DFT results

- BiCuOTe (P4/nmm), compare: mixture: RPBE against the same mixture RPBE formation energy with respect to the mixture of competing phases 26 meV atom⁻¹
- vaterite lutetium borate (#15), start: r²SCAN: GW (G₀W₀@r2SCAN) calculated band-gap energy 8.24 eV
- Cs2Ta4O11 (P-3m1): DFT-r2SCAN net magnetization 0.00 μB per atom
- Cu3AsS4 (#31): DFT-r2SCAN ρ 4.52 g/cm^3, E_compound − E_competing phases 24 meV atom⁻¹, crystal binding energy relative to isolated atoms 3.57 eV/atom; vs observed: density 4.4 g/cm³ (enargite, X-ray cell)
- Ta2CN (#123): DFT-r2SCAN rigidity modulus 189 GPa, elastic modulus (E) 481 GPa
- chlorine monofluoride (ClF) (#14): r2SCAN+rVV10 enthalpy of formation -0.49 eV/atom
- beta-chromium phosphate: DFT-PBE calculated band-gap energy 1.42 eV
- NaCuMn2O6 (#193): r2SCAN+rVV10 (remark: the magnetic order is undecided) net magnetization 0.00 μB per atom
- Cs3CoFeO5 (#156): r2SCAN+rVV10 ρ 4.16 g/cm^3, crystal binding energy relative to isolated atoms 4.23 eV/atom
- KCo4Se4 (#65), double counting: fixed, kelvin: 600: PBEsol+DMFT at 600 K with a fixed double counting, paramagnetic paramagnetic DMFT band gap 0.0 eV, DMFT mass enhancement 1/Z 2.4, Sommerfeld constant per formula unit calculated within DMFT 109.8 mJ/(mol K²), DMFT long-time local moment along one axis in the paramagnetic state, maximum over sites 1.1 μ_B, maximum root-mean-square z component of the instantaneous local moment in DMFT 1.76 μ_B
- CdFe2S4 (P-421m): DFT-r2SCAN stabilisation energy of the lowest-energy order found (collinear or non-collinear) with respect to the candidate's own magnetic order 19.6 meV per magnetic atom, noncollinear stabilization energy with the crystal structure held fixed 29.4 meV per magnetic atom, angle between the nearest non-collinear spins 114 deg, energy lowering from the most stable collinear to a non-collinear spin structure 19.6 meV per magnetic atom, energy lowering from the most stable planar or collinear to a non-coplanar spin structure 0.0 meV per magnetic atom, EFM − E_min (minimum over collinear and non-collinear orders) 397 meV per magnetic atom
- La2CoCrO6 (#225): DFT-r2SCAN maximum local moment m_max 2.30 μ_B, μ_0M_s 0.00 T, energy change from FM to the most stable non-FM ordering -5 meV per magnetic atom
- Li4ZnF6 (C2), compare: mixture: RPBE against the same mixture RPBE formation energy with respect to the mixture of competing phases 9 meV atom⁻¹
- Sc2Ti5B6N4 (R-3m): DFT-PBE enthalpy of formation -1.41 eV/atom
- beta-KBiSe2: TASK calculated energy difference ΔEg between the smallest direct and fundamental band gaps in TASK 0.33 eV
- Gd2HgSe4 (#122): DFT-r2SCAN net magnetization 0.00 μB per atom